Computed values

Within HSE06 on r2SCAN geometries, an O atom (bonded to 2 In and 1 Zn at 2.00 to 2.10 Å) in amorphous In-Ga-Zn-O (In:Ga:Zn = 2:1:2) (defect-free, quenched sample 1) (remark: such values missed their lab check; a learned potential made the glass) is found to have an oxygen-17 quadrupolar coupling C_Q of -3.37 MHz.